DFT results

Crystal & Space group & Method & Remark & Largest on-site spin moment [μB] \\
\hline
Co$_{2}$P$_{2}$O$_{7}$ & P2$_{1}$/c & r2SCAN+rVV10 & not the ground state & 2.655 \\